We ran rev-vdW-DF2 on BF_ads on rhodium (100) and found that its net adsorbate charge (Bader partitioning of the electron density) is 0.06 e, its work function change upon adsorption at one adsorbate per 1.16 nm² is 0.23 eV and its top harmonic vibrational frequency of the adsorbed species is 1167 cm⁻¹.
When the formation of Rh(CO)4 and OH from RhH(CO)4 and a free O atom via gas-phase abstraction is calculated with ωB97X-D3(BJ), the change in entropy from reactants to products at 298 K and 1 bar is 28.5 J/(mol K) and the zero-point energy correction to the reaction enthalpy is -2.0 kJ mol⁻¹.
We ran ωB97M-V/SMD//B3LYP-D4 with 12 explicit outer waters on the neutral complex [Fe(C6H6NO6)(H2O)2] in water (octahedral, sextet, ligand bound by 1 amine N and 3 carboxyl O; ligand, in any protonation state: nitrilotriacetate) and found that its total charge on the outer waters from IAO population analysis is 0.06 e.
We ran optB88-vdW//rev-vdW-DF2 on the reaction Si2H6* → SiH3SiH2* + H* on Si-terminated TaSi2(10-12) precovered with 9.2 Cl per nm² (1.53 nm² cell) (remark: the same calculation in rev-vdW-DF2 missed its lab check on clean surfaces' barriers; the layer has a lower arrangement that the search missed; the surface itself rearranges; counts from the reactant's rearranged layer; the top may be too high, as its layer is in a higher form than the reactant's; may include a further rebuilding of the surface; the layer is metastable; no saddle was found on the path) and found that its highest energy on the proposed pathway, relative to the vapour-phase reactant is 1.46 eV.
We ran DFT (PBEsol) on the band of the scissor of CH2 bonded to C and two Ru (2 modes per cell) at the reacting site after the step Et* → CH2=CH2* + H* (earlier: Et is adsorbed alone) on Ru(0001) with no preadsorbed species (1.0 nm² cell) (remark: not checked against measurements; the product may have lower forms) and found that its infrared intensity per cell for polarization perpendicular to the surface is 3.7 km/mol.
When an O atom (bonded to 1 In and 2 Zn; to 1 In and 3 Zn without the defect; 3.22 Å from the defect) at an O vacancy with one H 3.8 Å away (charge -1; as H on metal; the missing O was bonded to 1 Ga and 2 Zn; the metals nearest to the vacant site are In at 1.6 Å, In at 1.8 Å, Zn at 1.9 Å, Zn at 3.5 Å and In at 3.6 Å) in amorphous multicomponent oxide with In, Ga and Zn cations in a mole ratio of 5:1:3 is calculated with r2SCAN meta-GGA (remark: not checked against measurements; a learned potential made the glass; it may ionize in a larger cell; metals trap two of the electrons, and in HSE06 such forms are almost never as stable as charge +1; without the cell's charged background, about 0.2 eV higher per unit of positive charge; with the core hole its sign may differ), the initial-state chemical shift of the O 1s binding energy from its mean in the defect-free film is -0.38 eV and the initial-state O 1s core-level binding energy shift relative to the same atom in the defect-free structure is -0.21 eV.
When HBr adsorbed on Si-terminated HfSi(210) (axes b < c < a) is calculated with rev-vdW-DF2 (remark: this method missed its lab check), the E_ads (negative if bound) is -0.60 eV.
We ran r2SCAN on HSE06 geometries on N on O's site next to interstitial Cu in monoclinic HfO2 in P21/c (charge +1, spin 1/2, on the O site with 3 Hf at a mean 2.08 Å, about C1 symmetry, nucleus: N with 1 Cu at 1.90 Å and 3 Hf at 2.09 to 2.14 Å, part of the defect, 1.9 Å from the atom with the most spin) and found that its ¹⁴N quadrupole coupling constant e²qQ/h is 3.03 MHz and its integrated spin magnetization in the atom's Voronoi volume is 0.162 electrons.
We ran DFT-LDA on Ruddlesden-Popper Sr4Ti3O10 with 1 La for Sr and 1 Sc for Ti in 2 formula units (lowest arrangement found, stress-free, space group P1) (remark: not checked against measurements; the Ruddlesden-Popper cell can't hold tilts that may lower it) and found that its calculated band gap Eg is 1.90 eV.
We ran optB88-vdW on rev-vdW-DF2 geometries on an ordered monolayer of the carboxylic acid C19H38O2 (R-COOH → RCOO* + ½ H2, R = octadecyl) on bare (110)-oriented niobium surface (5.21 molecules per nm², 2 per cell) (remark: this kind of calculation missed its lab check; such changes were mostly too negative; noisy by about 0.05 eV; a carboxylate has bent over, and binds through its carbon too) and found that its work-function modification Δϕ due to the coating is -1.07 eV.
We ran rev-vdW-DF2 on Ti(CH3)2* on Si/Ti-terminated Ti5Si3(0001) (remark: the program warned about an electronic state) and found that its net adsorbate charge (Bader partitioning of the electron density) is 0.13 e, its work function change upon adsorption at one adsorbate per 1.44 nm² is -0.43 eV and its top harmonic vibrational frequency of the adsorbed species is 2937 cm⁻¹.
We ran r2SCAN+rVV10 on SF6 on hydroxyl-covered wurtzite ZnO(0001), bridging OH density 5.6 nm⁻² (coverage 0.92 per nm², intact) (remark: the slab has an unscreened polarization field) and found that its shortest nonbonded F···Zn distance between adsorbate F and surface Zn is 2.89 angstrom and its largest change in S-F bond length on adsorption is 0.005 angstrom.